DFT results

| compound | space group | system | functional | remark | result |
|---|---|---|---|---|---|
| monoclinic hafnium dioxide | - | silicon substituting for hafnium complexed with a fluorine interstitial defect, charge -1, atom: F with 1 Si at 1.54 Å, part of the defect | HSE06 ΔSCF on r2SCAN geometries | such values missed their lab check, which had only other elements | F 1s core-level binding energy shift relative to substitutional F on the O site in charge state +1 -0.87 eV |
| am-InGaZnO4 | - | In atom (with a share of the trapped electrons; neighbours O at 2.08, 2.11, 2.12 and 2.63 Å; nearest metal In at 2.68 Å; 3.21 Å from the defect) at interstitial H (charge -1; as a hydroxyl; nearest metals Ga at 2.5 Å, Zn at 2.7 Å, In at 3.0 Å, In at 3.2 Å and Zn at 3.6 Å) | LAK on r2SCAN geometries | such values missed their lab check, which had only other elements; a learned potential made the glass; metals trap two of the electrons, and in HSE06 such forms are almost never as stable as charge +1; includes a lasting rearrangement of the glass; the sign means little, as η is near 1 | ¹¹⁵In C_Q 219 MHz; EFG tensor asymmetry 0.99 |
| unsupported (101) nanosheet comprising 5 cationic layers of t-ZrO2 (P42/nmc) | - | indexed on a 3.6 × 3.6 × 5.2 Å cell, with 4 HF taken up on each face per 45 Å² cell | one-shot HSE06 on r2SCAN+rVV10 orbitals and geometries | not checked against measurements | surface energy (mean of both faces, relative to the crystal and free HF at 0 K) -0.87 J m-2; energy measured from the monoclinic (P21/c) bulk and a reservoir of free HF at 0 K -151.5 meV per cation; relative energy of the parent bulk polymorph, referenced to bulk monoclinic P21/c 96.6 meV per cation; energy of adsorption on the initially bare film, per HF (negative when energetically favoured) -1.443 eV |
| the gas-phase dissociation BO(OH) → BO + OH | - | - | ωB97M-V//ωB97X-D3(BJ) | not checked against measurements | 0 K bond dissociation energy 6.21 eV |
| cluster of 6 aluminum atoms on a (0001)-oriented 4H-SiC substrate passivated with one H per uppermost Si atom | - | lowest heaped or upright form | r2SCAN+rVV10 | - | minimum Al-Al interatomic distance in the cluster 2.55 Å; shortest adsorbate–H(surface) distance 2.76 Å; total Bader charge of the cluster 0.10 e; μ_spin(cluster), Hirshfeld 0.0 μ_B; cluster adhesion energy referenced to the unrelaxed gas-phase cluster in its supported shape (positive means bound) 0.53 eV |
| reactant complex of the gas-phase abstraction MoH2Cp2 + OH → MoHCp2 + H2O | - | doublet | ωB97M-V//ωB97X-D3(BJ) | not checked against measurements | H_rel (298 K, separated reactants as zero) -123.1 kJ mol⁻¹ |
| loss of one H atom from adsorbed C2H5 to the Si/Ti-terminated Ti5Si3(0001) surface, leaving C2H4* and H* | - | - | rev-vdW-DF2 | the program warned about an electronic state; the barrier may be too low, as DFT didn't follow the whole path | C-H bond length in the transition state (breaking bond) 1.83 Å; ν‡ (magnitude of the imaginary frequency, fixed slab) 610 cm-1; ZPE difference between transition state and initial state -0.17 eV |
| freestanding GaN thin film with (110) surfaces and 7 cation layers derived from the Fm-3m rocksalt structure | - | bare | PBEsol on r2SCAN+rVV10 geometries | not checked against measurements | energy of the crystal that it was cut from relative to the bulk wurtzite (P63mc) phase 873.2 meV per cation |
| Ru(EtCp)2 adsorbed on bare Rh(111) | - | coverage 1.01 per nm², intact | rev-vdW-DF2 | the same calculation in r2SCAN+rVV10 missed its lab check; partly dissociated, with a bond stretched by over 18% | electronic adsorption energy ΔE_ads, exothermic negative -1.75 eV |
| the gas-phase reaction InMe2(OiPr) → InMe(OiPr) + Me | - | - | a collision-limit estimate on CCSD(T)//PBE0-D3(BJ) | not checked against measurements | log₁₀ of the upper-bound high-pressure-limit rate coefficient in s⁻¹ at 200 °C -11.0; log₁₀ of the upper-bound high-pressure-limit rate coefficient in s⁻¹ at 300 °C -6.0; log₁₀ of the upper-bound high-pressure-limit rate coefficient in s⁻¹ at 400 °C -2.4 |
| V_O defect in a TiN(111)–orthorhombic Hf0.5Zr0.5O2–TiN(111) capacitor with 5.6×10¹⁴ cm⁻² of excess oxygen | - | 3.8 Å from the electrode's outer plane at interface 2, in the orthorhombic Hf0.5Zr0.5O2, at a site bonded to 1 Hf + 2 Zr, 6.3×10¹³ per cm² | HSE06 | one site in one model; includes a false magnetism of the electrode; not checked against measurements | formation energy at the Fermi energy of the electrode, using the O2 molecule as the chemical potential reference 5.90 eV; reaction energy for O scavenging from this site by the electrode, interstitial incorporation in its interior (negative = exothermic) 6.98 eV; O scavenging energy, site to pre-existing electrode N vacancy (negative if favorable) 1.45 eV; reaction energy for moving this site's oxygen atom to the nearer interface (negative = exothermic) 2.05 eV |
| In-substituted Ga0.75Sc0.25N in the zinc blende structure, with an In cation site fraction of 4.17% | - | stress-free, one quasi-random Ga34Sc12In2N48 cell | HSE06 on r2SCAN+rVV10 geometries | not checked against measurements | ΔE_v relative to wurtzite (anion alignment) -0.15 eV; CBM offset from the wurtzite phase with alignment at the anions -0.18 eV |
| gaseous RuHF | - | name: fluorohydridoruthenium | r2SCAN-D4//ωB97X-D3(BJ) | the singlet is spin-contaminated, so the true gap may differ much; a ground state's spin is unsure | singlet energy relative to the quintet (without ZPE) 0.55 eV |
| gas-phase reaction SnCl3(NEtMe) → SnCl3 + NEtMe | - | - | ωB97M(2)//PBE0-D3(BJ) | not checked against measurements | bond strength as the dissociation enthalpy at T = 298 K 258.1 kJ mol⁻¹ |
| Zn + In system (two neutral atoms in free space) | - | lowest electronic state found, positive if the In end is positive | scalar-relativistic r2SCAN | - | μ(R = 2.2 Å) -0.25 D; μ(R = 2.4 Å) -0.23 D; μ(R = 2.6 Å) -0.19 D |
| cyclo[CH(SiI)CHCHCHCH]* to cyclo[CH(Si)CHCHCHCH]* + I* over Ru/Si-terminated CsCl-type RuSi(110) | - | - | rev-vdW-DF2 | not checked against measurements | ΔE of reaction with adsorbates at infinite separation 0.04 eV |
| surface reaction CH(a) → C(a) + H(a) on the Ru(10-15) facet | - | - | rev-vdW-DF2 | this method missed its lab check | E_TS − E_IS, with the adsorbed reactant as initial state 0.87 eV |
| single Al atom on freestanding 1H-phase MoTe2 monolayer with two Te vacancies on opposite faces at nearest sites | - | where it lands | r2SCAN+rVV10 | - | Al Bader charge 0.84 e; Hirshfeld magnetic moment of Al 0.57 μ_B; net magnetic moment (spin) 1 μ_B; shortest Al–Mo interatomic distance 2.64 Å |
| beta-trisilicon tetranitride | - | oxygen interstitial defect, charge -1, spin 1/2, about Cs symmetry, nucleus: N with 3 Si at 1.74 to 1.75 Å, 2.5 Å from the atom with the most spin | PBEsol on HSE06 geometries | this charge is never the stable one | isotropic ¹⁴N hfcc 5.00 MHz; nitrogen-14 anisotropic hyperfine parameter (A∥ − a)/2 4.37 MHz; C_Q(¹⁴N) -2.05 MHz; spin density integrated over the atom's Voronoi cell 0.078 electrons |
| CoSi2(111) (bare, Si-Co-Si termination) | - | Cl atom (in Cl5Si2; bonded to Si; one of 5 alike) of reacted Si2Cl6 (split into Cl5Si2 (on Co) and Cl (on Co and Si)), coverage 0.91 per nm² | r2SCAN ΔSCF on r2SCAN+rVV10 geometries | its lab check passed, but had no case like this; other products may be lower; a charge-transfer final state, so the main line may lie higher | Cl 2p3/2 XPS peak position on a Fermi-referenced binding-energy scale calibrated with one measured line 199.08 eV |
| gas-phase dissociative ionization e⁻ + Cu(acac)(OH2) → Cu(OH2)⁺ + acac + 2 e⁻ | - | acac: acetylacetonato | B2GP-PLYP-D3(BJ)//ωB97X-D3(BJ) | not checked against measurements | E_th (thermochemical, 0 K) 10.26 eV |
| O vacancy in the vicinity of the a-InGa3Zn2O8/a-HfO2 interface | - | 0.1 Å into the amorphous HfO2 from interface 2, total charge +2, reaction: H in the O vacancy + H on a nearby anion → the vacancy + H2 | r2SCAN + transition-state theory with a kT/h prefactor | one path at one site in one model; the reactants have a lower arrangement; not checked against measurements | log10(k_f/s⁻¹) with zero-point energy correction at 125 °C 6.0; log10(k_f/s⁻¹) with zero-point energy correction at 400 °C 9.0 |
| gaseous RuF2(OH)⁻ | - | quintet, anion of: difluoro(hydroxo)ruthenium | ωB97X-D3(BJ) | a ground state's spin is unsure | highest Hirshfeld spin population among the fluorine atoms 0.20; Hirshfeld spin population on the hydroxo ligand 0.20 |
| supported Mn_6 cluster on a single layer of MoS2 | - | unreacted with the surface | HSE06+D3(BJ)//r2SCAN+rVV10 | the same calculation in r2SCAN+rVV10 missed its lab check; the program warned about an electronic state | energy of the heaped or upright form less the flat-lying form 0.59 eV |
| SiBr* on Si-terminated C54-TiSi2(111) precovered with 17.6 Si*/nm² | - | 1.36 nm² cell | rev-vdW-DF2 | this method missed its lab check on clean surfaces; the surface itself rearranges; the layer rearranges into a lower form than its reference; the layer has a lower arrangement that the search missed; the search may have missed a lower arrangement of the layer | E_f [SiH4(g)/HBr(g)/H2(g) reference] -1.87 eV; adsorption energy difference from the bare surface (positive if weaker) -0.78 eV |
| bare Cu(111) | - | As atom (bonded to 3 H, and to Cu of the surface) of intact adsorbed AsH3, coverage 1.14 per nm² | r2SCAN ΔSCF on r2SCAN+rVV10 geometries | its lab check passed, but had no case like this; its calibration, in a metal, may not carry over | As 3d5/2 XPS peak position on a Fermi-referenced binding-energy scale calibrated with one measured line 42.73 eV |
| zirconium(IV) silicate | I41/amd | arsenic substituting for oxygen, in the growth that favours it most, with chemical potentials relative to the elements of 0 eV for As and -4.3 eV for O | r2SCAN with HSE06 band edges | an unsure finite-size correction; not checked against measurements | formation energy in the +5 charge state with the Fermi level at the valence band maximum -8.13 eV; formation energy in the +4 charge state with the Fermi level at the valence band maximum -5.43 eV; formation energy in the +3 charge state with the Fermi level at the valence band maximum -3.33 eV |
| a Si dangling bond (backed by two Si and one O) near the interface of HfO2/SiO2 on Si(001) | - | 0.5 Å into the Si from interface 4, the lower (001) face of Si against SiO2, total charge 0, reaction: Si-H + HCl → Si-Cl + H2 | r2SCAN+rVV10 | one path at one site in one model; not checked against measurements | E_a,fwd 0.93 eV; reverse barrier 1.22 eV; energy of reaction (final minus initial state) -0.29 eV |
| Nb_Zr at the 180° domain wall on (010) in polar orthorhombic ZrO2 (space group Pca2_1) | - | with the tetragonal pattern reversed and the polar layers in register, which is locally Pbca, charge +1, defect at (0, 0, 0) of the non-polar parent's cell, one defect per 54 Å² of wall, wall moving with oxygen crossing the cation plane | r2SCAN+rVV10 | not checked against measurements; uncorrected for its images' field, which can attract the wall | E_a for the wall step through the defect, easier direction 0.699 eV; harder-direction activation barrier for a domain-wall step across the defect 0.706 eV; largest overall uphill energy for the domain wall to get past the defect, easier of the two directions 0.756 eV; overall barrier to wall passage through the defect, higher-barrier direction 0.757 eV |
| pristine Mo(110) | - | ordered monolayer of the phosphonic acid C18H39O3P (R-PO(OH)2 → RPO3H* + ½ H2, R = octadecyl), 3.58 molecules per nm², 1 per cell | rev-vdW-DF2 | this kind of calculation missed its lab check | molecular layer thickness, taken as the vertical distance from the uncoated surface's top atom to the layer's top atom, H not counted 18.2 Å |
| gas-phase dissociative electron attachment e⁻ + SeCl(SMe) → Se(SMe)⁻ + Cl | - | - | ωB97M-V//ωB97X-D3(BJ) | not checked against measurements | E_th (thermochemical, 0 K) 0.57 eV |
| amorphous In-Ga-Zn-O (In:Ga:Zn = 5:1:6) | - | In atom (bonded to 5 O; to 4 O without the defect; 3.22 Å from the defect) at interstitial H (charge -1; as a hydroxyl; nearest metals Zn at 2.4 Å, Ga at 2.5 Å, Zn at 2.6 Å, In at 2.8 Å and In at 3.0 Å) | LAK on r2SCAN geometries | such values missed their lab check, which had only other elements; a learned potential made the glass; it may ionize in a larger cell; metals trap two of the electrons, and in HSE06 such forms are almost never as stable as charge +1 | ¹¹⁵In C_Q 198 MHz |